Simulation summary

We ran HSE06 on RuAs3O9 (space group P-1) and found that its theoretical direct band gap is 2.61 eV.
When CuAu3 (space group I4/mmm) is calculated with r2SCAN, the ρ × λ (worst axis) is 10.8 ×10⁻¹⁶ Ω m².
We ran r2SCAN+rVV10 shifted to the HSE06 gap on KBrCl (space group C2/m) and found that its refractive index in the long-wavelength limit is 1.85, its optical permittivity ε_opt is 3.40, its refractive index at a wavelength of 589 nm is 1.95, its long-wavelength refractive-index anisotropy is 0.783, its birefringence Δn at 589 nm is 1.000 and its photon energy at which the direct absorption coefficient reaches 1 μm⁻¹ is 3.74 eV.
We ran r2SCAN+U on NaCoF6 (space group R-3m) and found that its hole effective mass mh* in the (001) plane is 3.1 m0 and its hole effective mass along [001] is 10 m0.
When MgAu4 (space group Imma) is calculated with r2SCAN, the ħω_p is 6.73 eV, the rms band velocity at the Fermi level is 10.4 ×10⁵ m/s, the bulk resistivity × electron mean free path is 12.2 ×10⁻¹⁶ Ω m², the minimum plasma energy ħω_p is 6.19 eV, the ωp,max is 7.50 eV and the ρ0λ along the best axis is 10.4 ×10⁻¹⁶ Ω m².
We ran HSE06 on V2AtBr5 (space group C2) and found that its theoretical bandgap is 1.93 eV.
When BaAgF6 (space group P-1) is calculated with r2SCAN, the hole effective mass along a direction 9° from [011] is 14 m0 and the effective mass of holes at 25° to the a-axis is 25 m0.
We ran r2SCAN on Ca3Ag2Au4 (space group C2/m) and found that its avg. Bader charge (Ca) is 1.45 e, its avg. Bader charge (Ag) is -0.34 e and its avg. Bader charge (Au) is -0.92 e.
We ran r2SCAN on Ga5Bi (space group Cmmm) and found that its volume is 21.0 A^3/atom.
We ran r2SCAN on LaRhPdIn (space group P-6m2) and found that its interband contribution to ε2 at 3 eV is 9.3 and its interband contribution to ε2 at 5 eV is 6.7.
When Li2TlCrF8 (space group Cmmm) is calculated with r2SCAN+U shifted to the HSE06 gap, the refractive index in the long-wavelength limit is 1.57, the optical permittivity ε_opt is 2.47, the refractive index at a wavelength of 589 nm is 1.59, the long-wavelength refractive-index anisotropy is 0.110, the birefringence Δn at 589 nm is 0.119 and the Abbe number is 42.
We ran r2SCAN+rVV10 on K3H2Cl (space group P-3m1) and found that its average Bader volume of K is 23.3 Å^3, its average Bader volume of H is 22.2 Å^3 and its average Bader volume of Cl is 36.6 Å^3.